Calculated properties

## Ga₅AlN₅As (space group Cm), neutral Ga vacancy (site 1 of 5), 36-atom supercell
HSE06 hybrid DFT results
electronic DOS in a window of about ±0.4 eV centered on the Fermi energy: 0.155 states/eV per atom

## BaZnGa (space group P6₃/mmc), Cs incorporated on the Ba sublattice, substituted fraction x = 1/8
r2SCAN meta-GGA results
electronic DOS in a window of about ±0.4 eV centered on the Fermi energy: 0.779 states/eV per atom